Computed values

* indium on the hafnium site near the interface of a-HfO₂ on a-InGaZn₄O₇, within a-HfO₂, 1.1 Å beyond interface 2, first shell of 6 O: TASK (remark: one site in one model; a metastable level in HSE06; involves a charge at which the stack's own anions bond to each other; the same calculation in HSE06 missed its lab check) transition level above valence band of amorphous InGaZn4O7 (+1/0) 0.55 eV